Computed values

We ran ωB97X-D3(BJ) on gaseous CoH(CO)2⁺ (doublet, cation of: dicarbonylhydridocobalt) and found that its interatomic distance d(Co-H) is 1.439 Å, its cobalt–carbon distance (centre to ligand) is 1.893 Å, its θ_C-Co-C is 166 degrees and its bond angle ∠(C–Co–H) is 83 degrees.
When gaseous CoH(chd)⁻ (quartet, anion of: (1,3-cyclohexadiene)hydridocobalt) is calculated with ωB97X-D3(BJ) (remark: a ground state's spin is unsure), the cobalt–hydrogen distance (centre to ligand) is 1.656 Å, the minimum center–ligand bond length r(Co–C) is 2.143 Å, the center-to-ligand d_max(Co–C) is 2.150 Å and the H-Co-chd angle is 178 degrees.
When gaseous CoH2⁻ (triplet, anion of: cobalt dihydride) is calculated with ωB97X-D3(BJ), the cobalt–hydrogen distance (centre to ligand) is 1.639 Å and the θ_H-Co-H is 180 degrees.
We ran ωB97X-D3(BJ) on gaseous CoH2F (name: fluorodihydridocobalt) (remark: a ground state's spin is unsure; a species has a lower, rearranged form) and found that its cobalt–hydrogen distance (centre to ligand) is 1.423 Å, its interatomic distance d(Co-F) is 1.700 Å, its bond angle ∠(F–Co–H) is 106 degrees and its θ_H-Co-H is 80 degrees.